Within PBEsol on HSE06 geometries, Ba on Hf's site next to Ba on Hf's site in monoclinic HfO2 (space group P21/c) (charge -1, spin 1/2, about C1 symmetry) (remark: this charge is never the stable one) is found to have a net spin on all the Ba atoms of 0.02 electrons, a net spin on all the Hf atoms of -0.01 electrons and a net spin on all the O atoms of 0.98 electrons.